compound & symmetry & theory & remark & result & experiment \\
\hline
SnPb2SSe2 & P-3m1 & PBEsol & - & lowest zone-center optical phonon frequency (negative if imaginary) 47.28 cm⁻¹ & - \\
MoB2 & Pmmn & r2SCAN+SOC & - & calculated bandgap energy 0.00 eV & MoB2 (hexagonal, P6/mmm): band gap 0 eV (metallic, no gap) \\
Ga2In5As3Sb4 & R3m & PBEsol & - & lowest zone-center optical phonon frequency (negative if imaginary) 21.78 cm⁻¹; lattice thermal conductivity (κ_xx + κ_yy + κ_zz)/3 at 300 K 6.293 W/mK; in-plane (⊥ c) lattice thermal conductivity at 300 K 6.798 W/mK; directionally averaged lattice thermal conductivity at 300 K without isotope scattering 6.318 W/mK & - \\
Ta2Ca3O8 & R-3m & r²SCAN & doubtful & direction-averaged hole mass m_h (harmonic mean) 2.587 m_e & - \\
wurtzite zinc monoselenide & P6_3mc & DD-r2SCANH & - & calculated lowest direct bandgap 2.759 eV & band gap 2.8 eV (wurtzite) \\
Ag2H6P2IBr & Pm & optB88-vdW & - & volume per atom 18.2 A^3/atom & - \\
ordered SrSe0.8Te0.2 & I4/m & r²SCAN & without LO-TO splitting & highest optical phonon frequency at Γ 168 cm⁻¹ & - \\
AgTi3N2 & P6_3/mmc & PBEsol & - & formation energy -1.34 eV per atom & - \\
SnCd2Mg & P4/mmm & PBEsol & - & (ρλ)_ab 9.376 10⁻¹⁶ Ω m²; ρ × λ parallel to the c axis 7.399 10⁻¹⁶ Ω m²; VRH Poisson's ratio 0.389; speed of sound (longitudinal, polycrystalline) 3.208 km s⁻¹; v_t (polycrystal) 1.366 km s⁻¹; θ_D^el 163.8 K & - \\
ordered In0.75Ga0.25Te0.25Se0.25S0.5 & Pm & PBEsol & doubtful: it relaxed to a cell whose proportions differ from the given one's by over 8% & direction-averaged hole mass m_h (harmonic mean) 0.497 m_e; G_VRH 20.93 GPa; Hill Young's modulus E_H 52.16 GPa; maximum phonon frequency at Γ (simulation cell) 320.1 cm⁻¹; mixing energy relative to In3GaTeS3 and In3GaTeSe3 in the Pm structure -4.482 meV per atom; VRH Poisson's ratio 0.246 & - \\
AlAg2La3 & P-3m1 & PET-OMAD-S (machine-learned potential) & without LO-TO splitting & highest optical phonon frequency at Γ 199 cm⁻¹ & - \\
BiCuBaTe3 & P2_1/m & r²SCAN & without LO-TO splitting & highest optical phonon frequency at Γ 157 cm⁻¹ & - \\
stannite HgCu2GeTe4 & - & r²SCAN & - & formation energy -0.15 eV per atom & - \\
NaGaIn2F6 & R-3m & HSE06 & - & volume per atom 15.4 A^3/atom & - \\
LaYAgMg & P4mm & SCAN+rVV10 & - & formation energy -0.24 eV per atom & - \\
VMgI3Br & C2/m & HSE06+D3(BJ) & doubtful & electron effective mass 0.50 m_e & - \\